{"compound": "Sn2SeSO10", "space_group": "C2", "method": "PBEsol", "formation energy [eV/atom]": -1.26}
{"compound": "Ba2Ag", "space_group": "Pnma", "method": "PET-MAD-S 1.6 (machine-learned potential)", "formation energy [eV/atom]": -0.20}
{"compound": "chalcopyrite silver indium sulfide", "method": "PBEsol", "formation energy [eV/atom]": -0.43}
{"compound": "ordered Hf0.25Ti0.75RhSi", "space_group": "Pm", "method": "r2SCAN", "formation energy [eV/atom]": -1.05}
{"compound": "In3Pd4Hf", "space_group": "I4/mmm", "method": "SevenNet-0 (machine-learned potential)", "remark": "doubtful: it relaxed to a cell whose proportions differ from the given one's by over 8%", "formation energy [eV/atom]": -0.60}
{"compound": "PdNiPt10", "space_group": "Cm", "method": "HSE06", "remark": "doubtful", "formation energy [eV/atom]": -0.09}
{"compound": "Pt4TiSi3", "space_group": "Cmm2", "method": "PBEsol", "remark": "doubtful: the cells may differ in a second way, such as a distortion that only some of them made, so their differences needn't come from the stated change", "formation energy [eV/atom]": -0.63}
{"compound": "Pt4PdFe4", "space_group": "I4/mmm", "method": "MACE-MPA-0 (machine-learned potential)", "formation energy [eV/atom]": -0.15}